Simulation summary

LaBi3In4O12 [Pm] by PBEsol+D3 (remark: doubtful: it includes the strain energy of another functional's geometry) -> alloy formation enthalpy from the Pnma parent compounds BiInO3 and LaInO3 -3.282 meV/atom
LaBiIn2O6 [Pmn21] by r²SCAN0 (remark: doubtful: it includes the strain energy of another functional's geometry) -> alloy formation enthalpy from the Pnma parent compounds BiInO3 and LaInO3 6.803 meV/atom